Calculated properties

r²SCAN predicts that tetragonal In2Al3Sb5 (100) (#119) (t_film = 8.9 Å) has a specific surface energy of 0.55 J/m².